DFT results

When Heusler TiFe2Sn is calculated with GGA-PBEsol (remark: doubtful), the density of states within about 0.2 eV of the Fermi level is 0.136 states/eV per atom.
We ran GGA-PBE on Cd substituting for Cu in CaCuP (P63/mmc) (1 in 8) (remark: doubtful) and found that its density of states within about 0.4 eV of the Fermi level is 0.226 states/eV per atom.
When a sheet of Ga2TeSe (P63mc) (3 layers) is calculated with PBE+D3(BJ), the hole mass (harmonic mean over directions) is 1.422 m_e.
When tin on the gallium site in Ga2Al3 (C2/m, monoclinic) (site fraction 1/16) is calculated with GGA-PBE, the density of states within about 0.4 eV of the Fermi level is 0.383 states/eV per atom.
When a (0 0 1) slab of marcasite FeTe2 (Pnnm, orthorhombic) (film thickness 9.6 Å) is calculated with GGA-PBE (remark: doubtful: it includes the strain energy of another functional's geometry), the surface energy is 1.21 J/m2.
We ran r²SCAN on TiCoPt2Al2 (Amm2, orthorhombic) and found that its density of states within about 0.4 eV of the Fermi level is 0.521 states/eV per atom, its spin polarisation near the Fermi level is 12.87 % and its largest spin moment on one atom is 1.244 μB.
We ran GGA-PBEsol on ZnPtAs2 (R3m, rhombohedral) and found that its density of states within about 0.2 eV of the Fermi level is 0.493 states/eV per atom and its mean Fermi velocity is 6.086 10⁵ m/s.
We ran LDA on Ga3PAsSb (P3m1, trigonal) and found that its elastic Debye temperature is 325.0 K.
When a neutral Y-on-Nb antisite in YNbO4 (P2/c) (24-atom cell, from the pure elements) is calculated with GGA-PBEsol, the formation energy is 3.75 eV.
We ran optB88-vdW on As substituting for S in WSSe (P-3m1) (1 in 8) (remark: doubtful: it includes the strain energy of another functional's geometry) and found that its substitution energy is 2.11 eV.
We ran rev-vdW-DF2 on a sheet of FeI2 (P-3m1) (2 layers) (remark: not the ground state) and found that its work function is 5.15 eV.
When a (110) thin film of CaTe (around 9 angstroms thick, outermost calcium swapped out for cadmium) is calculated with r²SCAN, the electron affinity is 5.17 eV.